Simulation summary

| Compound | Symmetry | System | Method | G_VRH [GPa] | Isotropic Young's modulus in the Voigt–Reuss–Hill (VRH) scheme [GPa] | Elastic modulus C11 [GPa] | Elastic modulus C12 [GPa] | Elastic modulus C13 [GPa] | Elastic modulus C33 [GPa] |
|---|---|---|---|---|---|---|---|---|---|
| zinc metasilicate (ZnSiO₃) | R3c, #161 | - | DFT (PBEsol) | 146.0 | 366.5 | 512.4 | 191.6 | 124.4 | 381.9 |
| La4InGaN2 | P-6m2 | on the lattice of Sc4InGaN2 | MACE-MPA-0 (machine-learned potential) | 29.06 | 84.11 | 253.4 | 246.0 | 278.3 | 453.8 |